Task: estimate the r2SCAN+rVV10 result for Bi3La2Ba2 in R-3m.
Answer: layer exfoliation energy 34.3 meV/Å^2 and E_exf (no vdW term) 25.2 meV/Å^2

Q: What does r2SCAN+D4 give for Ta2WSeS5 in Cm?
A: The layer exfoliation energy is 19.5 meV/Å^2 and the E_exf (no vdW term) is 5.3 meV/Å^2.

Task: estimate the r2SCAN+rVV10 result for GaCo8Ca3SrKGe7 in I4mm.
Answer: layer exfoliation energy 31.7 meV/Å^2 and E_exf (no vdW term) 23.6 meV/Å^2

Q: What does r2SCAN+rVV10 give for HgK2 in P6_3/mmc?
A: The layer exfoliation energy is 23.0 meV/Å^2 and the E_exf (no vdW term) is 19.6 meV/Å^2.

Task: estimate the r2SCAN+rVV10 result for SnNaN in P6_3mc.
Answer: layer exfoliation energy 111.7 meV/Å^2 and E_exf (no vdW term) 93.3 meV/Å^2

Q: What does r2SCAN+rVV10 give for Ga2Fe2S5 in P-3m1?
A: The layer exfoliation energy is 17.0 meV/Å^2.

Q: What does r2SCAN+rVV10 give for alpha-tin monoxide?
A: The layer exfoliation energy is 30.5 meV/Å^2.

Q: What does r2SCAN+U+rVV10 give for Mn3Se4O12 in P-1?
A: The layer exfoliation energy is 22.4 meV/Å^2 and the E_exf (no vdW term) is 8.7 meV/Å^2.

Q: What does optB86b-vdW give for Ge2S3 in R-3?
A: The layer exfoliation energy is 18.4 meV/Å^2.

Task: estimate the r2SCAN+rVV10 result for Sc2BiO3F3 in P31m.
Answer: layer exfoliation energy 53.7 meV/Å^2

Task: estimate the r2SCAN+rVV10 result for CuBiPbO2Se in P4/nmm (orbitals: Bi Cu O Pb Se).
Answer: layer exfoliation energy 25.5 meV/Å^2, Bi s-orbital character of the VBM in the freestanding monolayer 4 %, relative Bi-p weight at the valence band edge of the isolated layer 4 %, Cu s-orbital character of the VBM in the freestanding monolayer 0.00 %, Cu d-projected weight of the highest occupied states in a free-standing layer 41 % and O s-orbital character of the VBM in the freestanding monolayer 0.00 %

Task: estimate the r2SCAN+rVV10 result for germanium telluride (GeTe) in R-3m.
Answer: layer exfoliation energy 30.5 meV/Å^2 and E_exf (no vdW term) 16.9 meV/Å^2

Task: estimate the r2SCAN+rVV10 result for 2H-molybdenum disulfide.
Answer: layer exfoliation energy 22.8 meV/Å^2 and E_exf (no vdW term) 3.6 meV/Å^2

Task: estimate the r2SCAN+rVV10 result for CuB2C8N8 in C2/m.
Answer: layer exfoliation energy 25.7 meV/Å^2 and E_exf (no vdW term) 14.2 meV/Å^2

Q: What does r2SCAN+D4 give for V6MoSe14 in P63/m?
A: The layer exfoliation energy is 18.7 meV/Å^2.

Q: What does r2SCAN+rVV10 give for Ti14V8SiCH3Se42 in R3?
A: The layer exfoliation energy is 8.3 meV/Å^2.

Q: What does r2SCAN+D4 give for Nb4Ti2N3Cl5F in Cm?
A: The layer exfoliation energy is 11.6 meV/Å^2 and the E_exf (no vdW term) is 2.1 meV/Å^2.

Q: What does rev-vdW-DF2 give for ReBiO5 in P-1?
A: The layer exfoliation energy is 16.6 meV/Å^2.

Q: What does r2SCAN+D4 give for CuHf4Ge4Se12 in R3m?
A: The layer exfoliation energy is 22.2 meV/Å^2 and the E_exf (no vdW term) is 10.6 meV/Å^2.

Task: estimate the r2SCAN+rVV10 result for Ga2NiSe4 in P-3m1.
Answer: layer exfoliation energy 16.5 meV/Å^2

Task: estimate the r2SCAN+U+rVV10 result for Co6Ta2O15Te2 in R32.
Answer: layer exfoliation energy 19.9 meV/Å^2

Task: estimate the r2SCAN+rVV10 result for Cd2Al4Cr6Te15 in P31m.
Answer: layer exfoliation energy 15.4 meV/Å^2

Q: What does r2SCAN+rVV10 give for ordered TaTe0.25S1.75 in P3m1?
A: The layer exfoliation energy is 21.7 meV/Å^2.

Task: estimate the r2SCAN+rVV10 result for AuPt2Bi2Te4 in P-3m1.
Answer: layer exfoliation energy 45.8 meV/Å^2 and E_exf (no vdW term) 21.3 meV/Å^2

Task: estimate the r2SCAN+rVV10 result for Ta7S12 in C2/m.
Answer: layer exfoliation energy 27.1 meV/Å^2 and E_exf (no vdW term) 5.7 meV/Å^2

Q: What does r2SCAN+rVV10 give for BC9N2 in Pm?
A: The layer exfoliation energy is 29.0 meV/Å^2 and the E_exf (no vdW term) is 12.5 meV/Å^2.

Task: estimate the r2SCAN+rVV10 result for NaOH·H2O in P2_1/c.
Answer: layer exfoliation energy 19.4 meV/Å^2

Q: What does r2SCAN+U+rVV10 give for Co8(HPO2Cl)(H2PO2)7Cl8·8H2O in P1?
A: The layer exfoliation energy is 11.2 meV/Å^2.

Q: What does r2SCAN+rVV10 give for CuSr2Si in R3m?
A: The layer exfoliation energy is 53.2 meV/Å^2 and the E_exf (no vdW term) is 45.4 meV/Å^2.

Q: What does r2SCAN+D4 give for La7O8Te2 in I4mm?
A: The layer exfoliation energy is 38.4 meV/Å^2 and the E_exf (no vdW term) is 32.8 meV/Å^2.

Q: What does r2SCAN+rVV10 give for uranyl sulfate (UO2(SO4)) in P-1?
A: The layer exfoliation energy is 12.3 meV/Å^2.

Task: estimate the r2SCAN+rVV10 result for Hf4Te9 in R-3m.
Answer: layer exfoliation energy 23.1 meV/Å^2 and E_exf (no vdW term) 7.3 meV/Å^2